First-principles data

Q: What does r²SCAN give for sigma-5 (210)[001] symmetric tilt grain boundary in fcc Cu with Ge impurity (one solute atom per 0.86 nm²) (remark: this method missed its lab check)?
A: The impurity segregation energy from substitutional solution in bulk copper, energetically most favourable site (negative if bound) is -0.42 eV.